Calculated properties

Formula & Space group & Theory & net magnetization [Bohr magnetons per atom] \\
\hline
Ca$_3$Cu$_2$O$_4$Br$_2$ & No. 139 & r2SCAN+rVV10 & 0.00 \\
cubic CoSe$_2$ & No. 205 & r²SCAN & 0.33 \\
Ca$_3$MgFe$_2$(CO$_3$)$_6$ & No. 2 & r2SCAN+U & 0.00 \\
AgInCr$_4$Se$_8$ & No. 216 & r²SCAN & 0.86 \\
ZrVO4 & C2/m & r2SCAN+U & 0.00 \\
Sr$_2$FeO$_3$Br & No. 129 & r2SCAN+U+rVV10 & 0.00 \\
Y6CrSi2S14 & P1 & r²SCAN & 0.00 \\
SrMn$_2$Ge$_2$ & No. 139 & r²SCAN & 0.00 \\